Computed values

TaBaPO2 (space group P4/mmm); DFT (PBEsol); density of states N(E) averaged over approximately EF ± 0.2 eV 0.211 states/eV per atom
BN (space group P-6m2); rVV10; G_Hill 92.97 GPa; isotropic Young's modulus in the Voigt–Reuss–Hill (VRH) scheme 227.2 GPa; relative energy E_rel (reference: R3m structure) 0.03 meV atom⁻¹; Hill-averaged Poisson ratio 0.222 [observed: BN (cubic, F-43m): shear modulus = 409 GPa (isotropic average), Poisson's ratio = 0.12; BN (α, P63/mmc): Young's modulus = 84.83 GPa (ceramic, 298 K, hot-pressed, parallel to pressing direction)]